DFT results

* Pd2AgCo2Si5 (P4mm, No. 99): r²SCAN D(E) averaged from about 0.2 eV below to about 0.2 eV above E_F 0.474 states/eV per atom